DFT results

When FeCo2RhN (space group P4/mmm) is calculated with r2SCAN + spin-orbit coupling, the orbital contribution to the Fe magnetic moment with spins oriented along the c axis is 0.061 μB, the orbital contribution to the Co magnetic moment with spins oriented along the c axis is 0.057 μB, the orbital contribution to the Rh magnetic moment with spins oriented along the c axis is 0.098 μB and the μ_orb of Fe (spins ∥ a) is 0.042 μB.

When the 197Au Mössbauer parameters of Ca3Au2Zn2As4 (space group P-3m1) is calculated with DFT-r2SCAN, the Mössbauer quadrupole splitting of gold is 4.87 mm/s, the electric field gradient Vzz at Au is 45.9 ×10²¹ V/m² and the Au quadrupolar asymmetry parameter ηQ is 0.00.